DFT results

| compound | symmetry | case | method | remark | result |
|---|---|---|---|---|---|
| otherwise H-terminated Si(110) | - | band of the Si-H stretch of SiH bonded to Ge and two Si (one mode per cell) beside the reacting site before the step PH3(g) → PH2* + H* (at two bonded surface atoms (bare Ge and bare Ge)), simulation cell of 1.3 nm² | rev-vdW-DF2 | - | average length of the stretching bonds 1.511 Å |
| Hf replacing Al near the interface of an amorphous HfO2 layer on amorphous Al2O3 | - | d = 0.4 Å from interface 1 into a-Al2O3, local coordination 5 × O | HSE06 hybrid DFT | one site in one model; not converged with the cell's size; this method missed its lab check | ε(+1/0) − E_VBM, a-HfO2 4.45 eV; CTL (+1/0) depth below the a-HfO2 CBM 1.10 eV; ε(+1/0) − E_VBM, a-Al2O3 4.59 eV; CTL (+1/0) depth below the a-Al2O3 CBM 0.85 eV; ε(0/-1) − E_VBM, a-HfO2 4.51 eV; CTL (0/-1) depth below the a-HfO2 CBM 1.05 eV |
| Mo(110) bearing 0.5 ML O at threefold hollow sites in a (2×1) arrangement | - | band of the wag of NH2 bonded to Mo and N (one mode per cell) at the reacting site after the step N2H4 → NHNH2* + H* (N2H4 dissociates at a bond to H), simulation cell of 1.1 nm² | rev-vdW-DF2 | such values missed their lab check in r2SCAN+rVV10; the product may have lower forms | ω_harm 1074 cm-1 |
| monoclinic HfO2 | P2_1/c, monoclinic | S-Ca pair (S_O–Ca_Hf), charge -2, on the O site with 3 Hf at 2.04 to 2.14 Å, atom: Ca with 6 O at 2.20 to 2.43 Å and 1 S at 2.70 Å, part of the defect | r2SCAN ΔSCF | such values missed their lab check, which had only other elements | ΔEB(Ca 2p) relative to Ca_Hf (q = -2) 0.13 eV; initial-state Ca 2p binding-energy shift with respect to the Ca_Hf defect with charge -2 0.30 eV; core-hole screening contribution to the Ca 2p binding-energy shift with respect to substitutional Ca_Hf with charge -2 -0.17 eV |
| gas-phase protolysis InCp + HCl → InCl + CpH | - | - | transition-state theory with Eckart tunneling on PBE0-D3(BJ)//ωB97X-D3(BJ) | the same calculation in ωB97M-V missed its lab check on rates | base-10 logarithm of the limiting high-pressure rate constant k∞ in cm³ molecule⁻¹ s⁻¹ at 100 °C -15.9; base-10 logarithm of the limiting high-pressure rate constant k∞ in cm³ molecule⁻¹ s⁻¹ at 200 °C -15.2; base-10 logarithm of the limiting high-pressure rate constant k∞ in cm³ molecule⁻¹ s⁻¹ at 300 °C -14.8; base-10 logarithm of the limiting high-pressure rate constant k∞ in cm³ molecule⁻¹ s⁻¹ at 400 °C -14.4 |
| cubic rocksalt (B1) GaN with 8.33% chromium substitution on the cation sublattice | - | no applied stress, one SQS realization with cell contents Ga44Cr4N48 | DFT-LDA | the same calculation in r2SCAN+rVV10 missed its lab check; an electronic state is unsure | energy relative to the wurtzite phase 685.6 meV per formula unit |
| adsorbed SiHI2 on tetragonal WSi2(112) (Si termination, 14.5 F/nm² preadsorbed) | - | A = 1.24 nm² | rev-vdW-DF2 | this method missed its lab check on clean surfaces; the surface itself rearranges; the layer rearranges into a higher form than its reference, and a lower one may exist; the layer has a lower arrangement that the search missed; may include a further rebuilding of the surface | formation energy referenced to gas-phase HI, SiH4 and H2 -1.98 eV |
| CdTe | F-43m | Cd vacancy at the Cd core of the 30° Shockley partial, Burgers vector 1/6⟨112⟩, line along ⟨110⟩, glide plane (111), core structure: glide set, unreconstructed, one defect per 18.5 Å of line | dielectric-dependent r2SCAN hybrid on r2SCAN geometries | the same calculation in r2SCAN missed its lab check in Si; includes the potential of a charged line, which depends on the cell | defect–dislocation interaction energy at defect charge q = -2, with attraction counted as positive 1.40 eV |
| tetragonal (P42/nmc) Hf0.5Zr0.5O2 with Lu on 6.25% of the cation sites and compensating vacancies on 1.56% of the O sites | - | clamped to the polar phase's (111) plane at +2% biaxial strain, in its own lowest orientation, one quasi-random Hf15Zr15Lu2O63 cell | DFT (PBEsol) | the same calculation in r2SCAN+rVV10 missed its lab check; the tetragonal cell is distorted, and is tetragonal only on average | energy above the polar Pca2_1 film 8.7 meV per formula unit |
| amorphous In2O3 | - | O atom (bonded to 4 In; 2.98 Å from the defect) at an O vacancy (charge 0; the missing O was bonded to 4 In; nearest metals In at 2.0 Å, In at 2.1 Å, In at 2.3 Å, In at 2.8 Å and In at 3.4 Å) | HSE06 on r2SCAN geometries | such values missed their lab check; a learned potential made the glass; the structure isn't a minimum in HSE06; it may ionize in a larger cell | NQCC C_Q for ¹⁷O -2.60 MHz |
| hydrolysis of the Ge-Ge bond in GeH2(GeH3)-GeH3 (a cluster model of germanium) in aqueous solution | - | direct path (no adduct), 1 extra explicit water, pure water | ωB97M-V/SMD//B3LYP-D4 | this method missed its lab check; a lower path may exist; ωB97M-V's barriers for Ge and SiGe are far above those from measured etch rates | largest free energy barrier at 25 °C measured from the reactants or any preceding minimum 191.4 kJ/mol; per-bond log10 TST rate (rate in s⁻¹) in water alone at T = 25 °C -20.7 |
| LiF(100) | - | ligand transfer F* + SiI(CH3)3 → I* + SiF(CH3)3, which hands I to a top Li atom (originally bonded to 5 F), 1.18 nm² cell | rev-vdW-DF2//r2SCAN+rVV10 | not checked against measurements | E_ads before reaction (negative = bound) -0.27 eV; energy of the adsorbed products relative to the separated reactants, before desorption 0.23 eV; ΔEr between separated reactants and separated products, surface in its lowest-lying structure found 0.08 eV |
| the reaction SiCl3N(C(CH3)(NCH3))(CH3)* → SiCl2N(C(CH3)(NCH3))(CH3)* + Cl* on Co/Si-terminated CoSi2(110) | - | - | RPBE//rev-vdW-DF2 | the saddle is mainly another motion than the bond's breaking | transition-state energy referenced to the vapour-phase reactant 1.66 eV |
| cubic ZnS | - | S on the Zn site (S_Zn), overall spin moment 1 μB when the defect charge is +1, 0 μB when it is 0 | HISS | - | generalized coordinate change ΔQ, charge states +1/0 4.48 amu^½ Å; maximum atomic displacement between charge states +1 and 0 0.59 Å |
| reaction Al(N(CH3)2)2(MeCp)* → Al(N(CH3)2)(MeCp)* + N(CH3)2* on Al-terminated D023-ZrAl3(110) | - | - | rev-vdW-DF2 | this method puts whole depositions too far uphill | reaction energy relative to isolated adsorbed species, without coadsorbate interactions -0.66 eV |
| free-standing (011) slab of polar orthorhombic (Pca21) Hf0.5Zr0.5O2 with 8 cation layers | - | polar axis: c, cation order: alternating Hf/Zr planes, biaxial strain: -3%, adsorbates: none | r2SCAN+rVV10 | not checked against measurements; it may have no barrier to the lower form; only metastable | average metal–oxygen bond distance for O bonded to 2 cations at the negatively poled surface 1.99 Å; avg. O Bader charge (bound to 2 cations, negative polar face) -1.24 e; average metal–oxygen bond distance for O bonded to 3 cations at the negatively poled surface 2.09 Å; avg. O Bader charge (bound to 3 cations, negative polar face) -1.30 e |
| the third transition state in the aqueous cleavage of the Ta-O bond of TaO(OH)2-OTaO(OH)2 (a cluster model of Ta2O5) by HF2⁻ | - | 6 further explicit waters, etchant at 1 mol/L, a path on which the metal first binds the new group; at this point: H transfer | ωB97M-V/SMD//B3LYP-D4 | - | Wiberg bond index of the Ta–O bond to the leaving group 0.62; IAO-derived charge of the tantalum center 2.05 e; leaving-oxygen IAO charge -0.85 e |
| clean α-Al2O3(0001) surface | - | ordered monolayer of the carboxylic acid C12H25NO2 (R-COOH → RCOO* + H*, R = 11-aminoundecyl, H* on a surface anion), molecular coverage 3.41 nm⁻², 2 per periodic cell | optB88-vdW on rev-vdW-DF2 geometries | this kind of calculation missed its lab check; such changes were mostly too negative | coating-induced vacuum level shift without band bending -1.40 eV |
| borophosphosilicate glass (Si28B6P4O75, B:P:Si = 3:2:14) | - | reaction Si-O + HCl → Si-Cl + H-O of one molecule with one Si-O bond, transition state for one 1.62 Å Si–O bond chosen for a low TS energy, attacked Si bonded to 4 O, leaving O bonded to 2 Si with a bond angle of 137° | r2SCAN+rVV10 | the glass is a bond-switching model; a higher saddle may lie on the way | internuclear distance r between the attacked silicon and the leaving oxygen 1.81 Å; interatomic distance from the attacked Si center to the Cl of the reacting molecule 2.44 Å; internuclear distance r from the transferred H to the Cl of the attacking molecule 1.89 Å; internuclear distance r from the migrating H to the leaving-group O 1.01 Å |
| amorphous InGaZnO4 | - | O atom (bonded to 2 In, 1 Ga and 1 Zn; 3.78 Å from the defect) at an O vacancy holding one H (charge -1; as H on metal; the missing O was bonded to 1 In, 2 Ga and 1 Zn; nearest metals Ga at 1.5 Å, Zn at 1.7 Å, In at 2.4 Å, Ga at 2.5 Å and Ga at 2.9 Å) | HSE06 on r2SCAN geometries | such values missed their lab check; a learned potential made the glass; it may ionize in a larger cell; metals trap two of the electrons, and in HSE06 such forms are almost never as stable as charge +1 | NQCC C_Q for ¹⁷O -3.82 MHz |
| initially bare NiSi(010), in the setting Pnma, whose b is the shortest axis, after adsorbing 14.2 O per nm² | - | 1.13 nm² cell | r2SCAN+rVV10 | a rebuilt layer, which a real surface needn't reach; the starting surface has a lower form | pre-modification mean Bader charge of surface Ni that becomes bonded to 1 added O -0.28 e; average Bader charge on surface Ni atoms with 1 added O, after surface modification -0.07 e; starting mean length of the surviving Ni–Si back bonds at surface Ni to which 1 added O will be bonded 2.309 Å; dbb(Ni–Si), mean over intact back bonds, after modification, surface Ni bonded to 1 added O 2.235 Å |
| lone Ga ad-atom on W(100) | - | - | RPBE | the same calculation in r2SCAN+rVV10 missed its lab check on metal adatoms | ΔE_ads from the free atom (negative = exothermic) -3.810 eV |
| amorphous phase of In-Ga-Zn-O with 4:1:1 cation stoichiometry | - | O atom (bonded to 1 In, 1 Ga and 1 Zn; 3.85 Å from the defect) at an O vacancy (charge +2; the missing O was bonded to 2 In and 1 Ga; nearest metals In at 2.3 Å, Ga at 2.6 Å, In at 2.8 Å, Zn at 3.0 Å and In at 3.8 Å) | r2SCAN meta-GGA | such values missed their lab check; a learned potential made the glass | NQCC C_Q for ¹⁷O 5.50 MHz; asymmetry parameter of the nuclear quadrupole interaction 0.30 |
| cubic Sc2O3 | Ia-3 | Ti migration by the vacancy mechanism, path: the lowest for long-range travel, on Sc's site, paired with a vacancy of Sc, charge -2 | DFT (PBEsol) | not checked against measurements | migration energy ΔEm 2.79 eV |